Computed values

When Fe2 O3 (γ, defect spinel, Fd-3m) is measured, the saturation moment per atom is 0.472 μB (4.2 K). According to r2SCAN+U, Fe2 O3 [Ia-3] has a net moment of 0.0 μB per atom.